DFT results

r2SCAN+D3(BJ) predicts that As1 At3 (space group R-3) has an atomic volume of 39.9 Å³/atom.